DFT results

Crystal & Space group & System & Functional & Remark & Result \\
\hline
CaZnSi & P6_3/mmc, no. 194 & holes & HSE06 + SOC & - & absolute Seebeck coefficient S(T = 600 K) at doping level N = 1e+20 cm⁻³ 9 uV/K \\
D024 ZrPt3 & P63/mmc & electrons & r2SCAN + SOC & The undoped crystal's own electrons and holes change the coefficient by 10 μV/K or more up to 10²¹ per cm³ at 300 K, up to 10²¹ at 600 K and up to 10²¹ at 900 K, and the second set's often at heavier doping and lower temperature too. Those values, of which some even have their sign reversed, hang on the overlap, and on giving electrons and holes the same relaxation time & absolute Seebeck coefficient S(T = 600 K) at doping level N = 1e+18 cm⁻³ -5 uV/K; absolute Seebeck coefficient S(T = 600 K) at doping level N = 1e+19 cm⁻³ -5 uV/K \\
kermesite (Sb2OS2) & P-1 & electrons & HSE06 + SOC & - & absolute Seebeck coefficient S(T = 600 K) at doping level N = 1e+21 cm⁻³ -29 uV/K \\
Li8Pb3 & R-3m & electrons & HSE06 + SOC & - & absolute Seebeck coefficient S(T = 600 K) at doping level N = 1e+21 cm⁻³ 4 uV/K \\
ordered Sn0.8Ge0.2Te0.8Se0.2 & R3m, no. 160 & holes & r2SCAN + SOC & The undoped crystal's own electrons and holes change the coefficient by 10 μV/K or more up to 10¹⁸ per cm³ at 300 K, up to 10¹⁹ at 600 K and up to 10²⁰ at 900 K, and the second set's often at heavier doping and lower temperature too. Those values, of which some even have their sign reversed, hang on the gap, and on giving electrons and holes the same relaxation time. r2SCAN usually makes a gap too narrow. HSE06 gives these bands a gap of 0.17 eV & absolute Seebeck coefficient S(T = 600 K) at doping level N = 1e+21 cm⁻³ 62 uV/K \\
15R-SiC & - & electron carriers & HSE06 + SOC & - & absolute Seebeck coefficient S(T = 600 K) at doping level N = 1e+20 cm⁻³ -176 uV/K \\
tsumoite (BiTe) & - & holes & r2SCAN + SOC & The undoped crystal's own electrons and holes change the coefficient by 10 μV/K or more up to 10²⁰ per cm³ at 300 K, up to 10²⁰ at 600 K and up to 10²⁰ at 900 K, and the second set's often at heavier doping and lower temperature too. Those values, of which some even have their sign reversed, hang on the overlap, and on giving electrons and holes the same relaxation time. r2SCAN can close a real gap. HSE06 gives these bands no gap & absolute Seebeck coefficient S(T = 600 K) at doping level N = 1e+18 cm⁻³ 7 uV/K; absolute Seebeck coefficient S(T = 600 K) at doping level N = 1e+19 cm⁻³ 12 uV/K \\
HP-KB3O5 & C2/c & electrons & r2SCAN + SOC & - & absolute Seebeck coefficient S(T = 600 K) at doping level N = 1e+21 cm⁻³ -39 uV/K \\
elpasolite Cs2NaLaCl6 & Fm-3m, no. 225 & electron carriers & HSE06 + SOC & - & absolute Seebeck coefficient S(T = 600 K) at doping level N = 1e+18 cm⁻³ -724 uV/K; absolute Seebeck coefficient S(T = 600 K) at doping level N = 1e+19 cm⁻³ -526 uV/K; absolute Seebeck coefficient S(T = 600 K) at doping level N = 1e+20 cm⁻³ -330 uV/K; absolute Seebeck coefficient S(T = 600 K) at doping level N = 1e+21 cm⁻³ -153 uV/K \\
CoInTeO6 & P312, no. 149 & holes & HSE06 + SOC & - & absolute Seebeck coefficient S(T = 600 K) at doping level N = 1e+18 cm⁻³ 821 uV/K; absolute Seebeck coefficient S(T = 600 K) at doping level N = 1e+19 cm⁻³ 623 uV/K; absolute Seebeck coefficient S(T = 600 K) at doping level N = 1e+20 cm⁻³ 425 uV/K; absolute Seebeck coefficient S(T = 600 K) at doping level N = 1e+21 cm⁻³ 232 uV/K \\
Sr2Mg2As3 & C2/m, no. 12 & electron carriers & r2SCAN + SOC & The undoped crystal's own electrons and holes change the coefficient by 10 μV/K or more up to 10¹⁸ per cm³ at 600 K and up to 10¹⁹ at 900 K, and the second set's often at heavier doping and lower temperature too. Those values hang on the gap, and on giving electrons and holes the same relaxation time. r2SCAN usually makes a gap too narrow. HSE06 gives these bands a gap of 1.00 eV & absolute Seebeck coefficient S(T = 600 K) at doping level N = 1e+21 cm⁻³ -24 uV/K \\
sulphotsumoite (Bi3Te2S) & - & electron carriers & r2SCAN + SOC & The undoped crystal's own electrons and holes change the coefficient by 10 μV/K or more up to 10²⁰ per cm³ at 300 K, up to 10²⁰ at 600 K and up to 10²¹ at 900 K, and the second set's often at heavier doping and lower temperature too. Those values, of which some even have their sign reversed, hang on the gap, and on giving electrons and holes the same relaxation time. r2SCAN usually makes a gap too narrow. HSE06 gives these bands a gap of 0.04 eV & absolute Seebeck coefficient S(T = 600 K) at doping level N = 1e+19 cm⁻³ 17 uV/K \\
ZnGeAsP & R3m, no. 160 & holes & HSE06 + SOC & - & absolute Seebeck coefficient S(T = 600 K) at doping level N = 1e+18 cm⁻³ -27 uV/K; absolute Seebeck coefficient S(T = 600 K) at doping level N = 1e+19 cm⁻³ 63 uV/K; absolute Seebeck coefficient S(T = 600 K) at doping level N = 1e+20 cm⁻³ 172 uV/K; absolute Seebeck coefficient S(T = 600 K) at doping level N = 1e+21 cm⁻³ 57 uV/K \\
Sn3As2Te2S4 & R-3m & holes & r2SCAN + SOC & The undoped crystal's own electrons and holes change the coefficient by 10 μV/K or more up to 10¹⁸ per cm³ at 300 K, up to 10¹⁹ at 600 K and up to 10²⁰ at 900 K, and the second set's often at heavier doping and lower temperature too. Those values hang on the gap, and on giving electrons and holes the same relaxation time. r2SCAN usually makes a gap too narrow. HSE06 gives these bands a gap of 0.18 eV & absolute Seebeck coefficient S(T = 600 K) at doping level N = 1e+21 cm⁻³ 72 uV/K \\
YWC2 & Pnma & holes & HSE06 + SOC & - & absolute Seebeck coefficient S(T = 600 K) at doping level N = 1e+18 cm⁻³ 1 uV/K; absolute Seebeck coefficient S(T = 600 K) at doping level N = 1e+19 cm⁻³ 1 uV/K; absolute Seebeck coefficient S(T = 600 K) at doping level N = 1e+20 cm⁻³ 1 uV/K; absolute Seebeck coefficient S(T = 600 K) at doping level N = 1e+21 cm⁻³ 1 uV/K \\
LiLaP4O12 & C2/c, no. 15 & electron carriers & HSE06 + SOC & - & absolute Seebeck coefficient S(T = 600 K) at doping level N = 1e+18 cm⁻³ -505 uV/K; absolute Seebeck coefficient S(T = 600 K) at doping level N = 1e+19 cm⁻³ -309 uV/K; absolute Seebeck coefficient S(T = 600 K) at doping level N = 1e+20 cm⁻³ -131 uV/K; absolute Seebeck coefficient S(T = 600 K) at doping level N = 1e+21 cm⁻³ -21 uV/K \\
Ba5Nb2O9(O2) & C2/c, no. 15 & electron carriers & r2SCAN + SOC & - & absolute Seebeck coefficient S(T = 600 K) at doping level N = 1e+18 cm⁻³ -681 uV/K; absolute Seebeck coefficient S(T = 600 K) at doping level N = 1e+19 cm⁻³ -483 uV/K; absolute Seebeck coefficient S(T = 600 K) at doping level N = 1e+20 cm⁻³ -286 uV/K; absolute Seebeck coefficient S(T = 600 K) at doping level N = 1e+21 cm⁻³ -109 uV/K \\
YTe2 & P4/nmm, no. 129 & holes & r2SCAN + SOC & The undoped crystal's own electrons and holes change the coefficient by 10 μV/K or more up to 10²⁰ per cm³ at 300 K, up to 10²¹ at 600 K and up to 10²¹ at 900 K, and the second set's often at heavier doping and lower temperature too. Those values hang on the overlap, and on giving electrons and holes the same relaxation time. r2SCAN can close a real gap & absolute Seebeck coefficient S(T = 600 K) at doping level N = 1e+18 cm⁻³ 2 uV/K; absolute Seebeck coefficient S(T = 600 K) at doping level N = 1e+19 cm⁻³ 2 uV/K \\
Bi4GeTe7 & P-3m1, no. 164 & holes & r2SCAN + SOC & The undoped crystal's own electrons and holes change the coefficient by 10 μV/K or more up to 10¹⁹ per cm³ at 300 K, up to 10²⁰ at 600 K and up to 10²⁰ at 900 K, and the second set's often at heavier doping and lower temperature too. Those values hang on the gap, and on giving electrons and holes the same relaxation time. r2SCAN can close a real gap. HSE06 gives these bands a gap of 0.01 eV & absolute Seebeck coefficient S(T = 600 K) at doping level N = 1e+18 cm⁻³ 34 uV/K \\
rhombohedral Bi2Se3 & R-3m, no. 166 & holes & r2SCAN + SOC & The undoped crystal's own electrons and holes change the coefficient by 10 μV/K or more up to 10¹⁸ per cm³ at 300 K, up to 10¹⁹ at 600 K and up to 10²⁰ at 900 K, and the second set's often at heavier doping and lower temperature too. Those values, of which some even have their sign reversed, hang on the gap, and on giving electrons and holes the same relaxation time. r2SCAN usually makes a gap too narrow. HSE06 gives these bands a gap of 0.09 eV & absolute Seebeck coefficient S(T = 600 K) at doping level N = 1e+18 cm⁻³ -12 uV/K \\
B2S3 & P21/c & holes & r2SCAN + SOC & - & absolute Seebeck coefficient S(T = 600 K) at doping level N = 1e+18 cm⁻³ 667 uV/K; absolute Seebeck coefficient S(T = 600 K) at doping level N = 1e+19 cm⁻³ 469 uV/K; absolute Seebeck coefficient S(T = 600 K) at doping level N = 1e+20 cm⁻³ 275 uV/K; absolute Seebeck coefficient S(T = 600 K) at doping level N = 1e+21 cm⁻³ 122 uV/K \\
Sn5Se7 & C2/m, no. 12 & electron carriers & HSE06 + SOC & - & absolute Seebeck coefficient S(T = 600 K) at doping level N = 1e+18 cm⁻³ 2 uV/K; absolute Seebeck coefficient S(T = 600 K) at doping level N = 1e+19 cm⁻³ 1 uV/K; absolute Seebeck coefficient S(T = 600 K) at doping level N = 1e+20 cm⁻³ -6 uV/K \\
FeRuTe4 & P2/m, no. 10 & electron carriers & HSE06 + SOC & - & absolute Seebeck coefficient S(T = 600 K) at doping level N = 1e+18 cm⁻³ -697 uV/K; absolute Seebeck coefficient S(T = 600 K) at doping level N = 1e+19 cm⁻³ -500 uV/K; absolute Seebeck coefficient S(T = 600 K) at doping level N = 1e+20 cm⁻³ -310 uV/K; absolute Seebeck coefficient S(T = 600 K) at doping level N = 1e+21 cm⁻³ -150 uV/K \\
Bi2Sn4Se7 & C2/m, no. 12 & holes & HSE06 + SOC & - & absolute Seebeck coefficient S(T = 600 K) at doping level N = 1e+20 cm⁻³ 2 uV/K \\
rock-salt LaN & Fm-3m & holes & HSE06 + SOC & - & absolute Seebeck coefficient S(T = 600 K) at doping level N = 1e+18 cm⁻³ 605 uV/K; absolute Seebeck coefficient S(T = 600 K) at doping level N = 1e+19 cm⁻³ 483 uV/K; absolute Seebeck coefficient S(T = 600 K) at doping level N = 1e+20 cm⁻³ 293 uV/K; absolute Seebeck coefficient S(T = 600 K) at doping level N = 1e+21 cm⁻³ 134 uV/K \\
Li4Ba3Sb4 & Immm, no. 71 & holes & HSE06 + SOC & - & absolute Seebeck coefficient S(T = 600 K) at doping level N = 1e+18 cm⁻³ -1 uV/K \\
C4H10CuIN2 & C2/m, no. 12 & holes & HSE06 + SOC & - & absolute Seebeck coefficient S(T = 600 K) at doping level N = 1e+18 cm⁻³ 717 uV/K; absolute Seebeck coefficient S(T = 600 K) at doping level N = 1e+19 cm⁻³ 518 uV/K; absolute Seebeck coefficient S(T = 600 K) at doping level N = 1e+20 cm⁻³ 320 uV/K; absolute Seebeck coefficient S(T = 600 K) at doping level N = 1e+21 cm⁻³ 118 uV/K \\
Sr(OH)Cl·4H2O & P-1 & holes & HSE06 + SOC & The holes are so heavy that they may hop rather than move in bands, which the calculation assumes & absolute Seebeck coefficient S(T = 600 K) at doping level N = 1e+18 cm⁻³ 793 uV/K; absolute Seebeck coefficient S(T = 600 K) at doping level N = 1e+19 cm⁻³ 595 uV/K; absolute Seebeck coefficient S(T = 600 K) at doping level N = 1e+20 cm⁻³ 396 uV/K; absolute Seebeck coefficient S(T = 600 K) at doping level N = 1e+21 cm⁻³ 194 uV/K \\
Sr3SiO & Pnma, no. 62 & holes & r2SCAN + SOC & The undoped crystal's own electrons and holes change the coefficient by 10 μV/K or more up to 10¹⁸ per cm³ at 600 K and up to 10¹⁹ at 900 K, and the second set's often at heavier doping and lower temperature too. Those values hang on the gap, and on giving electrons and holes the same relaxation time. r2SCAN usually makes a gap too narrow. HSE06 gives these bands a gap of 0.71 eV & absolute Seebeck coefficient S(T = 600 K) at doping level N = 1e+21 cm⁻³ 53 uV/K \\
ordered Mg0.8Cd0.2Te & P3m1, no. 156 & electron carriers & HSE06 + SOC & - & absolute Seebeck coefficient S(T = 600 K) at doping level N = 1e+18 cm⁻³ -360 uV/K; absolute Seebeck coefficient S(T = 600 K) at doping level N = 1e+19 cm⁻³ -165 uV/K; absolute Seebeck coefficient S(T = 600 K) at doping level N = 1e+20 cm⁻³ -44 uV/K \\
AlSe & P6_3/mmc, no. 194 & holes & r2SCAN + SOC & - & absolute Seebeck coefficient S(T = 600 K) at doping level N = 1e+21 cm⁻³ 61 uV/K \\
4H-Ge & - & holes & HSE06 + SOC & - & absolute Seebeck coefficient S(T = 600 K) at doping level N = 1e+18 cm⁻³ 459 uV/K; absolute Seebeck coefficient S(T = 600 K) at doping level N = 1e+19 cm⁻³ 288 uV/K; absolute Seebeck coefficient S(T = 600 K) at doping level N = 1e+20 cm⁻³ 127 uV/K \\